Calculated properties

We ran HISS on an O vacancy with added F near the interface of amorphous HfO2 on amorphous SiO2 (2.7 Å into the amorphous HfO2 from interface 1) (remark: one site in one model; includes a wider rearrangement of the stack; a lower structure may be missing; not checked against measurements) and found that its E_reaction (passivation, F2 reservoir) at EF = E_midgap of amorphous HfO2, negative for exothermic is -4.68 eV and its passivation energy relative to HF less 1/2 H2, EF at midgap of amorphous HfO2 (negative if exothermic) is -1.64 eV. When the product complex (PC) for WCl4F + HF → WCl3F2 + HCl (protolysis, gas phase) (2S+1 = 2) is calculated with PW6B95-D3(BJ)//ωB97X-D3(BJ) (remark: not checked against measurements; strong spin-orbit coupling is left out), the 298 K enthalpy referenced to the isolated reactants is -46.0 kJ/mol. We ran HSE06 at r2SCAN's lattice on P on Si's site next to Sc on Si's site in 4H-SiC (P63mc) (4H polytype, charge 0, C1 symmetry) and found that its ⟨d(P–C)⟩ over 2 C neighbors of the defect P is 1.777 Å. When an In atom (bonded to 6 O at 2.08 to 2.41 Å) (the higher in coupling of 2 such) in amorphous InZnO_x (In/Zn = 2/1) (quenched sample no. 7, free of defects) is calculated with r2SCAN with semicore states (remark: such values missed their lab check, which had only other elements; a learned potential made the glass), the quadrupole coupling constant C_Q of ¹¹⁵In is -228 MHz. When cleavage along the (100) plane of CaF2 (Fm-3m, No. 225) (fluorite structure, the atoms of one plane divided between the two faces, both surfaces F-terminated) is calculated with r²SCAN (remark: this cut was chosen for its relaxed work, and a flat one may break fewer bonds), the traction at a rigid opening displacement of 1.4 Å is 9.96 GPa, the traction at a rigid opening displacement of 1.9 Å is 5.14 GPa, the traction at a rigid opening displacement of 2.6 Å is 1.96 GPa and the traction at a rigid opening displacement of 3.6 Å is 0.52 GPa. We ran RPBE//rev-vdW-DF2 on the reaction Cu(P(CH3)3)(acac)(g) + 2 [AlH(CH3)2]2(g) → CuAl(s) + Al(acac)(CH3)2(g) + 2 Al(CH3)3(g) + P(CH3)3(g) + 2 H2(g) (acac: acetylacetonate) (remark: this method missed its lab check, putting depositions too far uphill) and found that its reaction energy from total electronic energies is -1.35 eV, its Gibbs reaction energy at 200 °C, all gases at 1 bar each is -3.38 eV, its Gibbs reaction energy at 300 °C, all gases at 1 bar each is -3.77 eV and its Gibbs reaction energy at 400 °C, all gases at 1 bar each is -4.15 eV. We ran r2SCAN with HSE06 band edges on the Cd(Ge) defect in quartz-type GeO2 (remark: not converged with the cell's size; an unsure finite-size correction; the carriers may be the host's own; a charge may not be stable; the host's gap may be too narrow; the carriers probably lie mostly on the host's atoms) and found that its (4+/3+) level relative to the valence band maximum is 0.69 eV and its (4+/3+) level's depth below the conduction band minimum is 4.79 eV. When an O atom (bonded to 3 In and 1 Ga; 2.79 Å from the defect) at an O vacancy holding one H (charge +1; as H on metal; the missing O was bonded to 3 In and 1 Ga; nearest metals In at 2.0 Å, In at 2.4 Å, Ga at 2.5 Å, In at 2.6 Å and In at 2.8 Å) in amorphous In-Ga oxide (In:Ga = 3:1) is calculated with HSE06 on r2SCAN geometries (remark: such values missed their lab check; a learned potential made the glass; includes a lasting rearrangement of the glass; the sign means little, as η is near 1), the oxygen-17 quadrupolar coupling C_Q is 3.04 MHz. We ran rev-vdW-DF2 on the reaction Ru(CO)4* + O* → Ru(CO)3* + CO2* on Ru(0001) precovered with 5.0 O per nm² (supercell area of 1.59 nm²) (remark: the barrier may be too low, as DFT didn't follow the whole path; DFT didn't follow the whole path) and found that its transition-state Ru–O bond length for the bond being broken is 2.72 Å, its forming C-O bond distance at the TS is 1.87 Å, its transition-state imaginary-mode wavenumber with immobile slab atoms, sign dropped is 440 cm-1, its Bader charge on the adsorbate in the transition state (net) is -1.15 e and its zero-point energy correction to the forward activation energy is -0.03 eV. When interstitial Mo in α-Al2O3 (R-3c) (charge +2, spin 1, about S6 symmetry, nucleus: O with 4 Al at 1.89 to 2.13 Å and 1 Mo at 2.07 Å, 2.07 Å from the atom with the most spin, mean of 6 alike) is calculated with HSE, the Fermi contact hyperfine coupling a_iso of ¹⁷O is 0.20 MHz, the A_dip(¹⁷O) (A∥ = A_iso + 2A_dip) is -2.37 MHz, the ¹⁷O CQ is 1.44 MHz, the electric field gradient asymmetry parameter is 0.57, the spin density integrated over the atom's Voronoi cell is 0.066 electrons and the p-orbital spin population in the atom's PAW sphere is 0.024 electrons. When an O atom (bonded to 2 In, 1 Ga and 1 Zn at 1.88 to 2.26 Å) in amorphous In-Ga-Zn oxide (In:Ga:Zn = 2:1:3) (defect-free, quenched sample 5) is calculated with LAK on r2SCAN geometries (remark: such values missed their lab check; a learned potential made the glass; the sign means little, as η is near 1), the oxygen-17 quadrupolar coupling C_Q is 1.76 MHz. When the step along the [-12-10] direction, of the type produced by an offcut toward (0001), on the (10-11)-oriented surface of Co (P6_3/mmc, No. 194) (vicinal surface: (10-12), unreconstructed, step height: one layer, terrace width: 5.5 Å, terrace termination: short d12, edge termination: 2nd lowest PBEsol energy, min. CN: 7 (Co), reported site: Co with CN 9, r_cut = 2.92 Å) is calculated with GGA-PBEsol, the atomic shift from the bulk-truncated position perpendicular to the vicinal plane (positive toward the vacuum) is -0.03 Å, the average bond length change relative to bulk is -0.9 %, the centre of the occupied d band (εd − EF) is -2.08 eV and the site-resolved magnetic moment is 1.71 μB. When the step Co(CH3N(CH2)CH2CH2N(CH3)CH3)Cl2* → CoCl2* + CH3N(CH2)CH2CH2N(CH3)CH3* on the Co/Si-terminated CoSi2(110) surface is calculated with rev-vdW-DF2 (remark: this method puts whole depositions too far uphill), the reaction energy with each species adsorbed separately is 0.00 eV. We ran r2SCAN+rVV10 on the Ga(Zn) defect in MgZnSe2 (P-4m2, No. 115) (ordered phase of the alloy) and found that its r_min(Ga–Se), charge state q = +1 is 2.42 Å and its distance of the Ga atom from the lattice site, charge +1 is 0.00 Å. When the W(Al) defect in luzonite Ga3AlAs4 (ordered phase of the alloy, optimal growth conditions for incorporation, chemical potentials of 0 eV (W) and -1.09 eV (Al) relative to their elemental references) is calculated with r2SCAN with HSE06 band edges (remark: not checked against measurements), the formation energy in the +3 charge state with the Fermi level at the valence band maximum is 2.61 eV, the formation energy in the +1 charge state with the Fermi level at the valence band maximum is 1.79 eV, the formation energy in the 0 charge state with the Fermi level at the valence band maximum is 2.81 eV, the formation energy in the -1 charge state with the Fermi level at the valence band maximum is 4.17 eV, the formation energy in the -2 charge state with the Fermi level at the valence band maximum is 6.32 eV and the defect formation energy at mid-gap is 2.63 eV. We ran GGA-PBEsol on the band of the Hf-O stretch of O bonded to Hf and Mo (mixed with the antisymmetric Hf-N stretch of NH bonded to two Hf and Mo; the higher in wavenumber of 2 such; one mode per cell) at the reacting site after the step N-H* + MoO2Cl2 → N-MoO2Cl* + HCl on aminated monoclinic HfO2(001), with 3.8 bridging NH2 and 3.8 bridging OH per nm² (1.1 nm² cell) (remark: not checked against measurements; the product may have lower forms; less sure, as it couples to atoms that were held; rough, from few k-points) and found that its total in-plane IR intensity per cell (both components added) is 120 km/mol. When the Co(Hf) defect in HfZrO4 (Cmmm, No. 65) is calculated with r²SCAN, the Co local moment for q = +1 (PAW sphere) is 1.38 μB, the Co local moment for q = 0 (PAW sphere) is 0.96 μB, the Co local moment for q = -2 (PAW sphere) is 2.69 μB and the Co local moment for q = -3 (PAW sphere) is 1.99 μB. We ran HSE on interstitial O in a-InGaZnO4 cooled at a rate of 3 K ps⁻¹ (at a site where it rests at charge 0 as a peroxide ion, with O bonded to Zn at 2.08 Å, Ga at 2.20 Å, Zn at 2.21 Å, and O bonded to Ga at 1.93 Å, In at 2.20 Å) (remark: a learned potential made the glass; not checked against measurements, and a related check on crystals missed; the RPA puts such levels lower in energy; one site in one model; includes a lasting rearrangement of the glass) and found that its (0/2-) level's depth below the conduction band minimum is 1.06 eV. We ran optB88-vdW on rev-vdW-DF2 geometries on an ordered monolayer of the amine C18H39N (R-NH2 → RNH2*, R = octadecyl) on bare wurtzite ZnO(10-10) (remark: not checked against measurements; a small difference, which magnifies errors) and found that its energy change per molecule added on taking the packing density from 2.98 to 3.98 per nm² (negative if energy is released) is -3.3 eV and its energy change per molecule added on taking the packing density from 3.98 to 4.47 per nm² (negative if energy is released) is -2.7 eV. When ZrC (Fm-3m, No. 225) (under [100] uniaxial tensile stress) is calculated with r²SCAN (remark: past the first instability in r2SCAN), the transverse strain along [010] at 25% tensile strain is -2.7 % and the transverse strain along [010] at 27.5% tensile strain is -2.9 %. We ran r²SCAN on SiO2 (P4_12_12, No. 92) (α-cristobalite type, shear plane (011), shear direction [100], other stresses relaxed to zero) and found that its ρv² of the slowest elastic wave under 35% shear strain is 14.8 GPa, its ρv² of the slowest elastic wave under 45.5% shear strain is 8.0 GPa and its ρv² of the slowest elastic wave under 47.2% shear strain is 2.8 GPa. We ran HSE on a vanadium-for-boron substitution in cubic BAs (F-43m, No. 216) (μ_tot(q = 0) = 2 μB, μ_tot(q = -1) = 3 μB, q = -1 in a metastable atomic configuration) (remark: such values missed their lab check) and found that its Franck–Condon relaxation energy in charge state 0 after a vertical transition from charge state -1 is 0.26 eV, its Huang–Rhys factor in charge state 0, starting from the geometry of charge state -1 is 18, its energy of the effective phonon mode at charge 0, 1D configuration coordinate for the 0/-1 transition is 14 meV, its Franck–Condon relaxation energy in charge state -1 after a vertical transition from charge state 0 is 0.21 eV, its Huang–Rhys factor in charge state -1, starting from the geometry of charge state 0 is 16 and its energy of the effective phonon mode at charge -1, 1D configuration coordinate for the 0/-1 transition is 13 meV. When an In atom (bonded to 5 O; to 6 O without the defect; 2.65 Å from the defect) at an O vacancy (charge +2; the missing O was bonded to 1 In and 3 Zn; nearest metals Zn at 2.2 Å, Zn at 2.4 Å, Zn at 2.4 Å, In at 2.6 Å and Zn at 3.1 Å) in amorphous InZnO_x (In/Zn = 1/3) is calculated with r²SCAN (remark: not checked against measurements; a learned potential made the glass; without the cell's charged background, about 0.2 eV higher per unit of positive charge; with the core hole its sign may differ), the initial-state In 1s binding energy relative to the average for indium in the defect-free film is 0.33 eV and the In 1s BE shift (initial state only, same atom, defective minus pristine) is 0.33 eV. When a Si atom (bonded to 1 F at 1.68 Å, 1 O at 1.69 Å, 2 Si at 2.47 to 2.61 Å and 1 Ge at 2.47 Å; bonded to the added F; 0.1 Å into the amorphous SiO2 from the Si0.75Ge0.25/SiO2 interface at the channel's upper face) at an O vacancy with added F (charge -1; 0.6 Å into the amorphous SiO2 from the Si0.75Ge0.25/SiO2 interface at the channel's upper face) in a stack of HfO2/SiO2 on (001) Si0.75Ge0.25 coherently strained to silicon is calculated with PBEsol ΔSCF on HSE06 geometries (remark: atoms' shifts narrowly missed their lab check; one small model of the interface; the alloy is an ordered stand-in; the frozen core made Si's shifts 12% too large in test molecules; includes this model's interface dipole), the Si 2p binding energy shift referenced to the average in the interior of defect-free Si0.75Ge0.25 is 1.21 eV, the initial-state Si 2p CLS vs. the mean line of the defect-free Si0.75Ge0.25 interior is 0.78 eV and the contribution of final-state effects to the silicon 2p XPS peak shift from the mean position inside the Si0.75Ge0.25 without the defect is 0.43 eV.